Q: What does ωB97M-V/C-PCM//B3LYP-D4 give for the aqueous cleavage of the Si-O bond of Si(OH)3-OSiH3 (a cluster model of SiO2) by acetic acid (3 further explicit waters, etchant at 1 mol/L, an alternative to the lowest path found, associative path) (remark: this method missed its lab check)?
A: The Gibbs energy barrier at 25 °C (largest rise from the reactants or any minimum reached first) is 88.0 kJ/mol.

Q: What does r2SCAN meta-GGA give for a substitutional Al impurity at the Sc site in C-type scandia (lowest formation energy configuration for each q) (remark: its two charges lie on unlike sites or axes; one charge would lose its carrier to a band; not checked against measurements)?
A: The transition level above valence band (+1/0) is -0.13 eV, the pressure coefficient of the transition level's height above the valence band (+1/0) is -13 meV/GPa and the pressure coefficient of the transition level's depth below the conduction band (+1/0) is 21 meV/GPa.